Relaxed structures from a DFT study of a neutral S atom on P's site in clean InP(110)

They can include metastable forms and reference structures, such as a clean host or a free molecule. Learned potentials proposed many of the starting structures, and made any amorphous part.

A slab (H12In54P53S, net moment 1 μB), relaxed in r2SCAN+rVV10 with the first 24 atoms held:
120
Lattice="12.4857 0 0 0 11.7716 0 0 0 30" pbc="T T F"
H 0 1.01 6
H 4.162 1.01 6
H 8.324 1.01 6
H 0 6.896 6
H 4.162 6.896 6
H 8.324 6.896 6
H 2.081 3.589 6.261
H 6.243 3.589 6.261
H 10.405 3.589 6.261
H 2.081 9.475 6.261
H 6.243 9.475 6.261
H 10.405 9.475 6.261
In 0 0 7.429
In 4.162 0 7.429
In 8.324 0 7.429
P 2.081 4.414 7.429
P 6.243 4.414 7.429
P 10.405 4.414 7.429
In 0 5.886 7.429
In 4.162 5.886 7.429
In 8.324 5.886 7.429
P 2.081 10.3 7.429
P 6.243 10.3 7.429
P 10.405 10.3 7.429
P 0 1.382 9.542
P 4.162 1.381 9.542
P 8.324 1.382 9.541
In 2.081 2.853 9.463
In 6.243 2.854 9.465
In 10.405 2.854 9.466
P 0 7.268 9.541
P 4.162 7.268 9.541
P 8.324 7.267 9.543
In 2.081 8.74 9.465
In 6.243 8.74 9.465
In 10.404 8.74 9.465
P 2.081 4.317 11.56
P 6.243 4.317 11.564
P 10.405 4.317 11.565
In 0 5.788 11.604
In 4.162 5.788 11.605
In 8.323 5.788 11.608
P 2.081 10.203 11.564
P 6.244 10.202 11.564
P 10.404 10.202 11.564
In -0.001 11.673 11.606
In 4.163 11.673 11.607
In 8.324 11.674 11.606
In 2.081 2.849 13.648
P -0.001 1.38 13.674
P 4.163 1.38 13.676
P 8.323 1.381 13.674
In 6.243 2.852 13.657
In 10.404 2.852 13.657
P 0 7.267 13.671
P 4.162 7.266 13.673
P 8.323 7.264 13.679
In 2.082 8.737 13.656
In 6.243 8.736 13.656
In 10.403 8.736 13.654
P 2.082 4.319 15.735
P 6.242 4.316 15.749
P 10.405 4.318 15.749
In 0 5.789 15.742
In 4.164 5.792 15.749
P 2.081 10.204 15.747
P 6.244 10.202 15.747
P 10.403 10.203 15.744
In -0.001 11.673 15.745
In 4.164 11.673 15.748
In 8.323 11.676 15.745
In 8.322 5.789 15.754
P 4.164 1.381 17.822
P 8.325 1.382 17.818
P 12.484 1.379 17.82
In 2.081 2.85 17.82
In 6.245 2.856 17.846
In 10.404 2.855 17.844
P 0 7.28 17.806
P 4.162 7.265 17.822
P 8.321 7.268 17.827
In 2.091 8.744 17.845
In 6.237 8.742 17.844
In 10.398 8.744 17.839
P 2.083 4.328 19.897
P 6.245 4.307 19.94
P 10.403 4.303 19.946
In 4.178 5.799 19.907
In 8.321 5.793 19.895
In 12.476 5.792 19.856
P 2.084 10.191 19.946
P 6.246 10.186 19.946
P 10.397 10.184 19.942
In 4.169 11.674 19.887
In 8.32 11.677 19.883
In 12.481 11.661 19.877
P 0.021 7.302 21.941
P 4.178 1.394 21.992
P 8.287 1.398 21.97
P 12.477 1.378 21.975
In 2.088 2.818 21.952
P 4.172 7.223 22.004
P 8.32 7.251 22.007
In 10.384 2.834 22.074
In 6.219 2.933 22.119
In 2.146 8.741 22.089
In 6.22 8.727 22.084
In 10.391 8.742 22.088
In 12.357 5.409 23.554
In 0.008 11.251 23.636
In 8.318 11.275 23.628
In 8.295 5.353 23.683
In 4.168 11.264 23.655
S 2.041 4.276 24.008
In 4.267 5.782 24.168
P 10.401 4.103 24.32
P 2.087 10.024 24.311
P 6.249 10.026 24.302
P 10.401 10.036 24.299
P 6.24 4.115 24.362

A slab (H12In54P53S, net moment 1 μB), relaxed in r2SCAN+rVV10 with the first 24 atoms held:
120
Lattice="12.4857 0 0 0 11.7716 0 0 0 30" pbc="T T F"
H 0 1.01 6
H 4.162 1.01 6
H 8.324 1.01 6
H 0 6.896 6
H 4.162 6.896 6
H 8.324 6.896 6
H 2.081 3.589 6.261
H 6.243 3.589 6.261
H 10.405 3.589 6.261
H 2.081 9.475 6.261
H 6.243 9.475 6.261
H 10.405 9.475 6.261
In 0 0 7.429
In 4.162 0 7.429
In 8.324 0 7.429
P 2.081 4.414 7.429
P 6.243 4.414 7.429
P 10.405 4.414 7.429
In 0 5.886 7.429
In 4.162 5.886 7.429
In 8.324 5.886 7.429
P 2.081 10.3 7.429
P 6.243 10.3 7.429
P 10.405 10.3 7.429
P 0 1.382 9.542
P 4.162 1.382 9.541
P 8.324 1.381 9.542
In 2.081 2.854 9.465
In 6.243 2.854 9.465
In 10.405 2.854 9.465
P 0 7.267 9.542
P 4.162 7.268 9.54
P 8.324 7.267 9.542
In 2.081 8.74 9.464
In 6.243 8.739 9.464
In 10.405 8.74 9.465
P 2.08 4.316 11.565
P 6.243 4.316 11.565
P 10.405 4.316 11.564
In 0 5.788 11.607
In 4.162 5.786 11.603
In 8.324 5.788 11.607
P 2.081 10.203 11.562
P 6.243 10.203 11.562
P 10.405 10.202 11.565
In 0 11.674 11.607
In 4.162 11.674 11.606
In 8.324 11.674 11.607
P 0 1.38 13.675
P 4.162 1.381 13.674
P 8.324 1.38 13.675
In 2.08 2.851 13.657
In 6.243 2.851 13.657
In 10.405 2.851 13.656
P -0.001 7.265 13.676
P 4.162 7.266 13.669
P 8.325 7.265 13.676
In 2.08 8.736 13.651
In 6.244 8.736 13.651
In 10.405 8.738 13.658
P 2.079 4.316 15.749
P 6.244 4.316 15.749
In 4.162 5.785 15.737
In 8.326 5.787 15.747
In 12.483 5.787 15.748
P 2.08 10.206 15.738
P 6.243 10.206 15.738
P 10.405 10.206 15.748
In 4.162 11.677 15.748
P 10.405 4.311 15.75
In 0 11.678 15.75
In 8.324 11.678 15.75
P 0.002 1.381 17.826
P 4.162 1.392 17.816
P 8.322 1.381 17.826
P 4.162 7.277 17.803
P 8.329 7.266 17.819
P 12.481 7.266 17.819
In 2.074 8.738 17.825
In 6.25 8.738 17.825
In 10.405 8.747 17.845
In 2.078 2.862 17.853
In 6.246 2.862 17.853
In 10.405 2.854 17.853
In 4.162 5.739 19.815
In 8.336 5.786 19.884
In 12.474 5.787 19.884
P 2.09 10.194 19.915
P 6.234 10.194 19.915
P 10.405 10.186 19.947
In 4.162 11.697 19.886
In 8.327 11.68 19.898
In 12.482 11.68 19.899
P 2.072 4.307 19.958
P 6.251 4.307 19.958
P 10.405 4.29 19.954
S 4.162 7.259 21.892
P 0.028 1.404 21.978
P 4.162 1.403 21.978
P 8.295 1.404 21.978
P 0.005 7.248 21.988
P 8.319 7.248 21.987
In 2.056 8.761 22.043
In 6.268 8.761 22.043
In 10.405 2.843 22.112
In 2.113 2.919 22.15
In 6.211 2.919 22.15
In 10.405 8.735 22.091
In 0.002 11.265 23.619
In 4.162 11.266 23.617
In 8.321 11.265 23.619
In 0.015 5.359 23.688
In 8.309 5.359 23.687
In 4.162 5.74 24.218
P 10.405 4.143 24.315
P 2.098 4.178 24.334
P 6.227 4.177 24.334
P 2.094 9.996 24.269
P 6.229 9.996 24.269
P 10.405 10.037 24.301

A slab (H12In54P53S, net moment 1 μB), relaxed in r2SCAN+rVV10 with the first 24 atoms held:
120
Lattice="12.4857 0 0 0 11.7716 0 0 0 30" pbc="T T F"
H 0 1.01 6
H 4.162 1.01 6
H 8.324 1.01 6
H 0 6.896 6
H 4.162 6.896 6
H 8.324 6.896 6
H 2.081 3.589 6.261
H 6.243 3.589 6.261
H 10.405 3.589 6.261
H 2.081 9.475 6.261
H 6.243 9.475 6.261
H 10.405 9.475 6.261
In 0 0 7.429
In 4.162 0 7.429
In 8.324 0 7.429
P 2.081 4.414 7.429
P 6.243 4.414 7.429
P 10.405 4.414 7.429
In 0 5.886 7.429
In 4.162 5.886 7.429
In 8.324 5.886 7.429
P 2.081 10.3 7.429
P 6.243 10.3 7.429
P 10.405 10.3 7.429
P 0 1.382 9.542
P 4.162 1.382 9.542
P 8.323 1.382 9.541
In 2.081 2.854 9.467
In 6.243 2.855 9.465
In 10.404 2.854 9.465
P 0 7.268 9.54
P 4.161 7.267 9.542
P 8.324 7.268 9.542
In 2.081 8.74 9.465
In 6.242 8.739 9.465
In 10.405 8.74 9.465
P 2.081 4.317 11.568
P 6.244 4.318 11.564
P 10.403 4.316 11.564
In 4.163 5.788 11.607
In 8.324 5.791 11.609
In 12.484 5.787 11.602
P 2.081 10.202 11.564
P 6.242 10.201 11.563
P 10.405 10.203 11.563
In 0.001 11.673 11.607
In 4.162 11.673 11.606
In 8.323 11.671 11.604
P -0.001 1.379 13.676
P 4.164 1.38 13.675
P 8.323 1.373 13.674
In 2.081 2.846 13.656
In 6.246 2.849 13.653
In 10.4 2.847 13.653
P 0 7.267 13.667
P 4.161 7.267 13.675
P 8.324 7.27 13.677
In 2.08 8.739 13.657
In 6.242 8.74 13.658
In 10.406 8.742 13.658
P 2.08 4.331 15.746
P 6.249 4.314 15.743
P 10.4 4.311 15.742
In 4.174 5.787 15.743
In 12.471 5.79 15.736
P 2.082 10.205 15.748
In 4.161 11.679 15.75
In 8.326 5.793 15.751
P 6.237 10.199 15.753
P 10.409 10.202 15.752
In 0.002 11.678 15.752
In 8.323 11.67 15.751
P 4.172 1.387 17.832
P 8.322 1.374 17.82
P 12.477 1.39 17.834
In 2.082 2.82 17.789
In 6.255 2.862 17.844
In 10.391 2.862 17.848
P 0.009 7.256 17.806
P 4.148 7.262 17.814
P 8.327 7.261 17.826
In 2.072 8.75 17.849
In 6.246 8.733 17.85
In 10.409 8.738 17.852
S 2.081 4.317 19.919
In 4.234 5.836 19.902
In 8.328 5.793 19.906
In 12.41 5.852 19.922
P 2.079 10.181 19.947
P 6.244 10.172 19.942
P 10.405 10.179 19.945
In 4.163 11.653 19.886
In 8.324 11.666 19.892
In 12.484 11.663 19.891
P 6.245 4.284 19.954
P 10.407 4.288 19.951
P 4.152 1.404 21.939
P 8.352 1.398 21.959
P 12.472 1.409 21.955
P 0.013 7.197 22.041
P 4.14 7.254 22.006
P 8.334 7.254 22.003
In 6.256 2.839 22.122
In 2.038 8.723 22.095
In 6.244 8.718 22.092
In 10.447 8.707 22.087
In 2.058 2.845 22.235
In 10.424 2.928 22.164
In 4.157 11.274 23.607
In 8.331 11.265 23.608
In 12.484 11.278 23.628
In 4.157 5.337 23.676
In 8.35 5.35 23.685
In 12.451 5.711 24.194
P 6.249 4.132 24.319
P 2.06 4.185 24.333
P 2.081 10.045 24.291
P 6.238 10.043 24.282
P 10.41 10.031 24.285
P 10.405 4.138 24.369

A slab (H12In54P53S, net moment 1 μB), relaxed in r2SCAN+rVV10 with the first 24 atoms held:
120
Lattice="12.4857 0 0 0 11.7716 0 0 0 30" pbc="T T F"
H 0 1.01 6
H 4.162 1.01 6
H 8.324 1.01 6
H 0 6.896 6
H 4.162 6.896 6
H 8.324 6.896 6
H 2.081 3.589 6.261
H 6.243 3.589 6.261
H 10.405 3.589 6.261
H 2.081 9.475 6.261
H 6.243 9.475 6.261
H 10.405 9.475 6.261
In 0 0 7.429
In 4.162 0 7.429
In 8.324 0 7.429
P 2.081 4.414 7.429
P 6.243 4.414 7.429
P 10.405 4.414 7.429
In 0 5.886 7.429
In 4.162 5.886 7.429
In 8.324 5.886 7.429
P 2.081 10.3 7.429
P 6.243 10.3 7.429
P 10.405 10.3 7.429
P 0 1.382 9.541
P 4.162 1.382 9.542
P 8.323 1.382 9.541
In 2.081 2.854 9.466
In 6.243 2.854 9.466
In 10.405 2.854 9.465
P -0.001 7.267 9.542
P 4.162 7.269 9.541
P 8.325 7.267 9.542
In 2.079 8.74 9.465
In 6.244 8.74 9.465
In 10.405 8.742 9.466
P 2.081 4.316 11.567
P 6.243 4.316 11.567
P 10.405 4.311 11.566
In 4.162 5.785 11.601
In 8.326 5.785 11.605
In 12.483 5.785 11.605
P 2.08 10.205 11.562
P 6.243 10.205 11.562
P 10.405 10.206 11.564
In 0 11.678 11.608
In 4.162 11.676 11.609
In 8.324 11.678 11.608
In 2.068 8.735 13.648
In 6.256 8.736 13.648
P 0.003 1.379 13.68
P 4.162 1.382 13.677
P 8.321 1.379 13.68
In 10.405 2.85 13.663
In 2.081 2.854 13.663
In 6.242 2.854 13.663
P 4.162 7.28 13.667
P 8.329 7.262 13.672
P 12.481 7.262 13.672
In 10.405 8.741 13.657
In 4.162 5.751 15.683
In 8.332 5.789 15.748
In 12.477 5.789 15.748
P 2.089 10.2 15.736
P 6.235 10.2 15.736
P 10.405 10.195 15.75
P 2.074 4.316 15.765
P 6.25 4.316 15.765
P 10.405 4.309 15.754
In 4.162 11.687 15.758
In 8.329 11.676 15.758
In 12.481 11.676 15.758
P -0.001 1.375 17.825
P 4.162 1.382 17.825
P 8.325 1.375 17.825
P 0.004 7.249 17.827
P 8.32 7.249 17.827
S 4.162 7.282 17.783
In 2.079 2.848 17.871
In 6.245 2.848 17.871
In 10.405 2.855 17.867
In 10.405 8.74 17.857
In 2.017 8.794 17.854
In 6.307 8.794 17.854
P 2.075 4.312 19.942
P 6.248 4.312 19.942
In 8.33 5.79 19.923
In 12.479 5.79 19.923
P 10.405 10.169 19.949
In 4.162 11.688 19.904
In 8.327 11.662 19.897
In 12.483 11.662 19.897
P 10.405 4.3 19.954
In 4.162 5.757 19.996
P 2.095 10.178 19.961
P 6.229 10.178 19.961
P 0.025 1.395 21.958
P 4.162 1.41 21.976
P 8.299 1.395 21.958
P 4.162 7.237 22.018
P 0.002 7.258 22.01
P 8.322 7.258 22.01
In 10.405 2.834 22.107
In 2.104 2.918 22.146
In 6.22 2.918 22.146
In 2.1 8.713 22.119
In 6.224 8.713 22.119
In 10.405 8.729 22.116
In 0.001 11.275 23.623
In 4.162 11.28 23.638
In 8.323 11.275 23.623
In 0.017 5.342 23.683
In 8.307 5.342 23.683
In 4.162 5.655 24.085
P 10.405 4.124 24.311
P 2.095 4.152 24.345
P 6.229 4.152 24.345
P 2.081 10.043 24.304
P 6.243 10.043 24.304
P 10.405 10.047 24.308

A slab (H12In54P53S, net moment 1 μB), relaxed in r2SCAN+rVV10 with the first 24 atoms held:
120
Lattice="12.4857 0 0 0 11.7716 0 0 0 30" pbc="T T F"
H 0 1.01 6
H 4.162 1.01 6
H 8.324 1.01 6
H 0 6.896 6
H 4.162 6.896 6
H 8.324 6.896 6
H 2.081 3.589 6.261
H 6.243 3.589 6.261
H 10.405 3.589 6.261
H 2.081 9.475 6.261
H 6.243 9.475 6.261
H 10.405 9.475 6.261
In 0 0 7.429
In 4.162 0 7.429
In 8.324 0 7.429
P 2.081 4.414 7.429
P 6.243 4.414 7.429
P 10.405 4.414 7.429
In 0 5.886 7.429
In 4.162 5.886 7.429
In 8.324 5.886 7.429
P 2.081 10.3 7.429
P 6.243 10.3 7.429
P 10.405 10.3 7.429
P 4.162 1.383 9.542
P 8.326 1.379 9.543
P 12.483 1.379 9.543
In 2.077 2.85 9.464
In 6.247 2.85 9.464
In 10.405 2.855 9.466
P 4.162 7.276 9.546
P 8.327 7.265 9.543
P 12.482 7.265 9.543
In 2.071 8.739 9.464
In 6.253 8.739 9.464
In 10.405 8.745 9.469
P 2.068 4.306 11.577
P 6.256 4.306 11.577
P 10.404 4.308 11.573
In 4.162 5.734 11.556
In 8.331 5.787 11.609
In 12.477 5.787 11.609
P 2.086 10.204 11.56
P 6.237 10.204 11.56
P 10.404 10.193 11.575
In 4.162 11.683 11.613
In 8.329 11.674 11.612
In 12.479 11.674 11.612
P 4.161 1.375 13.685
P 8.326 1.368 13.686
P 12.483 1.368 13.686
In 2.077 2.837 13.673
In 6.246 2.837 13.673
In 10.404 2.846 13.673
P 0.004 7.248 13.687
P 8.319 7.248 13.687
S 4.162 7.251 13.677
In 10.404 8.729 13.673
In 2.025 8.782 13.67
In 6.298 8.782 13.67
P 2.067 4.305 15.758
P 6.255 4.305 15.758
P 10.404 4.31 15.76
In 4.161 5.731 15.826
In 8.33 5.788 15.778
In 12.478 5.788 15.778
P 2.087 10.199 15.773
P 6.236 10.199 15.774
P 10.404 10.19 15.76
In 4.161 11.681 15.769
In 8.329 11.672 15.772
In 12.479 11.671 15.772
P 4.161 1.384 17.835
P 8.329 1.377 17.84
P 12.479 1.377 17.839
P 4.161 7.275 17.832
P 8.327 7.264 17.842
P 12.481 7.264 17.842
In 2.073 2.848 17.875
In 6.25 2.848 17.875
In 10.404 2.859 17.873
In 2.07 8.738 17.879
In 6.252 8.738 17.879
In 10.404 8.744 17.875
In 0 5.785 19.914
In 4.161 5.787 19.908
In 8.323 5.785 19.914
In 4.161 11.669 19.901
In 8.326 11.667 19.909
In 12.482 11.666 19.908
P 2.082 4.302 19.961
P 6.24 4.303 19.961
P 10.404 4.304 19.968
P 2.082 10.187 19.967
P 6.241 10.187 19.967
P 10.404 10.181 19.973
P 4.161 1.384 21.987
P 8.324 1.384 21.994
P 12.484 1.384 21.993
P 0.002 7.275 21.998
P 4.161 7.276 21.997
P 8.32 7.275 21.998
In 2.08 2.857 22.114
In 6.243 2.857 22.114
In 10.404 2.858 22.118
In 10.404 8.75 22.129
In 2.081 8.754 22.128
In 6.242 8.754 22.128
In 4.162 5.366 23.649
In 0.002 5.379 23.66
In 8.322 5.379 23.661
In 4.161 11.261 23.653
In 8.325 11.28 23.679
In 12.484 11.28 23.679
P 2.078 4.14 24.331
P 6.244 4.141 24.332
P 10.404 4.149 24.33
P 2.078 10.043 24.339
P 6.244 10.043 24.34
P 10.404 10.04 24.338
